First-principles data

We ran evGW0@r2SCAN on hexagonal Ba7F12Cl2 (P-6) and found that its calculated largest Eg near the Fermi energy is 9.461 eV and its calculated energy gap between occupied and unoccupied states is 9.461 eV.

We ran HSE06 hybrid DFT on As substituting for Sb (site 8 of 8) in InGa7Sb8 (Cm) (1 in 24) and found that its calculated largest Eg near the Fermi energy is 0.354 eV and its calculated energy gap between occupied and unoccupied states is 0.354 eV.